Simulation summary

When an Y atom occupying a Sc lattice site (YSc) (next to 4 Ga, 3 Pd and 1 Rh) in Sc-Rh-Pd-Ga compound Sc4RhPdGa2 (space group R-3m) (substitution level 1/16) is calculated with r2SCAN meta-GGA, the lattice constant a is 4.690 Å, the unit-cell edge length c is 23.03 Å, the average distance from the dopant site to its 8 nearest neighbors is 2.976 Å and the relative change in volume per atom is 1.369 %. When the Ti-In-Ag-Al compound Ti2In2AgAl3 (space group Pmmm) is calculated with r2SCAN meta-GGA, the lattice constant a is 4.057 Å, the unit cell dimension b is 4.152 Å, the unit-cell edge length c is 8.270 Å, the ρ is 6.130 g/cm3, the average nearest-neighbor distance ⟨d_NN⟩ is 2.846 Å and the average bond length from Ag to its 12 closest atoms is 2.933 Å. We ran r2SCAN meta-GGA on an Ag atom occupying a Rh lattice site (AgRh) in Hf-Rh-Ni compound HfRhNi2 (space group P4/mmm) (substitution level 1/8) and found that its lattice constant a is 3.777 Å, its unit-cell edge length c is 3.806 Å, its average distance from the dopant site to its 12 nearest neighbors is 2.708 Å and its relative change in volume per atom is 0.551 %. When Mn substituting for Lu in M-type LuTaO4 (space group C2/c) (1 in 4) is calculated with HSE06 hybrid DFT, the lattice constant a is 6.790 Å, the unit cell dimension b is 10.91 Å, the unit-cell edge length c is 4.976 Å, the average distance from the dopant site to its 8 nearest neighbors is 2.366 Å and the relative change in volume per atom is -1.295 %. When a Sb atom occupying a Si lattice site (SbSi) (site 3 of 7) in tin silicide (Sn5Si7) (space group Pmm2) (substitution level 1/14) is calculated with r2SCAN meta-GGA, the lattice constant a is 4.219 Å, the unit cell dimension b is 4.226 Å, the unit-cell edge length c is 17.79 Å, the average distance from the dopant site to its 4 nearest neighbors is 2.731 Å and the relative change in volume per atom is 2.539 %. When a vanadium atom occupying a Ru lattice site (site 1 of 2) in lead tin ruthenium oxide (PbSnRu2O6) (space group R3) (substitution level 1/6) is calculated with r2SCAN meta-GGA, the lattice constant a is 5.523 Å, the unit-cell edge length c is 13.90 Å, the average distance from the dopant site to its 6 nearest neighbors is 1.970 Å and the relative change in volume per atom is -0.254 %. We ran r2SCAN meta-GGA on yttrium manganese silicide (YMn4Si2) (space group Cmmm) and found that its lattice constant a is 3.863 Å, its unit cell dimension b is 12.91 Å, its unit-cell edge length c is 3.840 Å, its ρ is 6.327 g/cm3, its average nearest-neighbor distance ⟨d_NN⟩ is 2.412 Å and its minimum distance between any two atoms is 2.295 Å. When Bi substituting for Sn (site 1 of 3) in Ba2CuZn3Sn4 (space group C222) (1 in 12) is calculated with r2SCAN meta-GGA, the lattice constant a is 6.718 Å, the unit cell dimension b is 6.719 Å, the unit-cell edge length c is 11.21 Å, the average distance from the dopant site to its 4 nearest neighbors is 2.937 Å and the relative change in volume per atom is 1.027 %. When a Ra atom occupying a K lattice site (RaK) (site 2 of 2) in K2NaSbCl6 (space group R3) (substitution level 1/8) is calculated with r2SCAN meta-GGA, the lattice constant a is 7.602 Å, the unit-cell edge length c is 17.70 Å, the average distance from the dopant site to its 6 nearest neighbors is 3.307 Å and the relative change in volume per atom is 0.189 %. When the Y-Ni-Zn compound YNi4Zn8 (space group C2/m) is calculated with r2SCAN meta-GGA, the lattice constant a is 9.797 Å, the unit cell dimension b is 8.471 Å and the unit-cell edge length c is 4.977 Å. We ran r2SCAN+D3(BJ) on V substituting for Si in CdI2-type SiS2 (space group P-3m1) (1 in 9) and found that its lattice constant a is 3.291 Å, its unit-cell edge length c is 5.809 Å, its average distance from the dopant site to its 6 nearest neighbors is 2.365 Å and its relative change in volume per atom is 0.297 %. When tantalum lead selenide (TaPbSe2) (space group Cmcm) is calculated with r2SCAN meta-GGA, the lattice constant a is 3.470 Å, the unit cell dimension b is 6.004 Å, the unit-cell edge length c is 18.81 Å, the ρ is 9.256 g/cm3, the average nearest-neighbor distance ⟨d_NN⟩ is 2.708 Å and the average bond length from Se to its 3 closest atoms is 2.592 Å. When a Ni atom occupying a Cu lattice site (NiCu) in copper thallium aluminum selenide (Cu2TlAlSe4) (space group I-42m) (substitution level 1/8) is calculated with r2SCAN meta-GGA, the lattice constant a is 5.822 Å, the unit-cell edge length c is 11.15 Å, the average distance from the dopant site to its 4 nearest neighbors is 2.392 Å and the relative change in volume per atom is 0.248 %. We ran r2SCAN meta-GGA on hafnium nickel arsenide (HfNi2As2) (space group P-3m1) and found that its lattice constant a is 3.939 Å and its unit-cell edge length c is 5.886 Å. When the La-Rh-Co-Ga compound LaRh2CoGa4 (space group R-3m) is calculated with r2SCAN meta-GGA, the lattice constant a is 4.175 Å and the unit-cell edge length c is 26.73 Å. When strontium rhodium nickel antimonide (Sr2RhNi3Sb4) (space group P-4m2) is calculated with r2SCAN meta-GGA, the lattice constant a is 4.531 Å and the unit-cell edge length c is 10.24 Å.